First-principles data

| Formula | Case | Functional | Remark | Minimum P(ads)-P(surf) bond distance [Å] | Nearest surface Si distance from adsorbate P [Å] | Length of the longest F-P bond within the adsorbed species [Å] |
|---|---|---|---|---|---|---|
| PF3 adsorbed on Si-terminated IrSi(011) (axes b < a < c) with 10.2 P per nm² adsorbed beforehand | 1.57 nm² cell | rev-vdW-DF2 | the surface itself rearranges; the layer rearranges into a higher form than its reference, and a lower one may exist | 2.37 | 2.40 | 1.65 |